DFT results

r2SCAN+rVV10 run on Si(100)-(2×1), with one H on each dimer atom, band of the antisymmetric C-H stretch of CH3 bonded to O (mixed with the symmetric C-H stretch of CH3 bonded to C; 2 modes per cell) at the reacting site after the step Si-H* + Hf(MeCp)2Me(OMe) → Si-Hf(MeCp)2(OMe)* + CH4, 1.2 nm² cell (remark: the product may have lower forms) finished: intensity-weighted centroid of the harmonic frequencies = 3034 cm^-1, 0→1 transition wavenumber (Morse oscillator estimate) = 2898 cm^-1, harmonic wavenumber after deuteration (H → D) = 2250 cm^-1
PBEsol run on hydroxylated α-cristobalite SiO₂(101) (single silanols, 4.9 OH/nm²), band of the Hf-Cl stretch of Cl bonded to Hf (mixed with the motion of the slab's own bonds; 3 modes per cell) at the reacting site after the step Al-O-H* + HfCl4 → Al-O-HfCl3* + HCl (earlier: AlMe3 monomer binds at O-H and loses Me as CH4, then H2O replaces the grafted group's Me with OH, releasing CH4 (twice)), in-plane cell area of 1.6 nm² (remark: such values missed their lab check in r2SCAN+rVV10; the product may have lower forms; less sure, as it couples to atoms that were held) finished: intensity-weighted centroid of the harmonic frequencies = 363 cm^-1
r2SCAN+rVV10 run on aminated monoclinic-phase HfO₂(001) surface with 3.8 nm⁻² bridging NH₂ plus 3.8 nm⁻² bridging OH, band of the antisymmetric Si-C stretch of CH3 bonded to Si (mixed with the rock of CH3 bonded to Si; 2 modes per cell) at the reacting site after the step N-H* + SiMe3(NMe2) → N-SiMe3* + HNMe2, in-plane cell area of 1.1 nm² (remark: such values missed their lab check in r2SCAN+rVV10; the product may have lower forms) finished: intensity-weighted centroid of the harmonic frequencies = 686 cm^-1, harmonic wavenumber after deuteration (H → D) = 561 cm^-1
r2SCAN+rVV10 run on GaN(101̄0) slab with a single H adsorbed on every top-layer N and a single OH on every top-layer Ga, band of the Ga-O stretch of OH bonded to Ga (mixed with the antisymmetric Ga-N stretch of NH bonded to three Ga; 6 modes per cell), in-plane cell area of 1.0 nm² finished: intensity-weighted centroid of the harmonic frequencies = 648 cm^-1, harmonic wavenumber after deuteration (H → D) = 626 cm^-1
rev-vdW-DF2 run on hydroxylated hexagonal La2O3(0001), with 10.0 OH per nm², band of the O-H stretch of weakly hydrogen-bonded OH bonded to three La (the lower in wavenumber of 2 such; one mode per cell) at the reacting site after the step O-H* + HfCl4 → O-HfCl3* + HCl, 1.2 nm² cell (remark: such values missed their lab check in r2SCAN+rVV10; one of several forms of this termination; the product may have lower forms) finished: harmonic vibrational frequency = 3537 cm^-1
r2SCAN run on α-Al2O3 (space group R-3c), Mg on Al's site next to N on O's site, charge +1, C1 symmetry, local vibrational mode: the only one, mainly a stretch of O-N (remark: its lab check passed, but had no case like this; may lie within the host's longitudinal optical band) finished: harmonic frequency = 889 cm^-1, harmonic frequency with ²⁶Mg replacing ²⁴Mg at the defect's Mg site = 888 cm^-1
r2SCAN run on 4H-SiC, Sc_Si-C_Si associate, 4H polytype, charge -1, C1 symmetry, local vibrational mode: the highest of 5, mostly of atoms other than the defect's C, in a phonon gap (remark: its lab check passed, but had no case like this) finished: harmonic frequency = 714 cm^-1, harmonic vibrational frequency (96-site supercell, single k-point) = 713 cm^-1, vibrational frequency in the harmonic approximation with the defect's C labelled as ¹³C rather than ¹²C = 713 cm^-1, wavenumber ν̃ in the harmonic approximation (C-13 replacing one C-12 atom 1.65 Å away from the defect's C) = 700 cm^-1
rev-vdW-DF2 run on O/Ru(0001) at θ = 1/4 ML, hcp hollow sites, (2×2), band of the antisymmetric Ru-O stretch of O bonded to C and three Ru (one mode per cell) at the reacting site after the step MeOH → OMe* + H* (MeOH dissociates at a bond to H), in-plane cell area of 1.0 nm² (remark: such values missed their lab check in r2SCAN+rVV10; the product may have lower forms) finished: harmonic vibrational frequency = 358 cm^-1
r2SCAN+rVV10 run on β-Si3N4(0001) with 6.0 NH2 and 6.0 NH per nm², band of the Si-N stretch of NH2 bonded to Hf and Si (3 modes per cell) at the reacting site before the step N-H* + N-Hf(NH2)3* → (N)2Hf(NH2)2* + NH3 (earlier: HfCl4 binds at N-H and loses Cl as HCl, then NH3 replaces the grafted group's Cl with NH2, releasing HCl (three times)), 1.5 nm² cell (remark: such values missed their lab check in r2SCAN+rVV10) finished: intensity-weighted centroid of the harmonic frequencies = 791 cm^-1, harmonic wavenumber after deuteration (H → D) = 706 cm^-1
PBEsol run on Si₀.₅Ge₀.₅(100) surface with OH on the dimer Si and H on the dimer Ge, in a zigzag pattern along each row, band of the bend of GeH bonded to three Si (2 modes per cell) at the reacting site before the step O-H* + MoO2Cl2 → O-MoO2Cl* + HCl, in-plane cell area of 1.2 nm² (remark: one random arrangement of the alloy) finished: intensity-weighted centroid of the harmonic frequencies = 537 cm^-1
r2SCAN+rVV10 run on Mo(110) with 0.5 ML O in threefold hollows, (2×1), band of the Mo-O stretch of OH bonded to three Mo (one mode per cell) at the reacting site after the step H2O → OH* + H* (H2O dissociates at a bond to H), in-plane cell area of 1.1 nm² (remark: such values missed their lab check in r2SCAN+rVV10; the product may have lower forms) finished: harmonic vibrational frequency = 337 cm^-1, harmonic wavenumber after deuteration (H → D) = 312 cm^-1
r2SCAN+rVV10 run on hydroxyl-covered monoclinic ZrO₂(1̄11) with 4.5 bridged OH groups per nm², band of the O-H stretch of OH bonded to Hf and two Zr (one mode per cell) at the reacting site before the step O-H* + O-HfCl3* → (O)2HfCl2* + HCl (earlier: HfCl4 binds at O-H and loses Cl as HCl), in-plane cell area of 1.3 nm² (remark: such values missed their lab check in r2SCAN+rVV10) finished: harmonic vibrational frequency = 3721 cm^-1, 0→1 transition wavenumber (Morse oscillator estimate) = 3534 cm^-1, harmonic wavenumber after deuteration (H → D) = 2707 cm^-1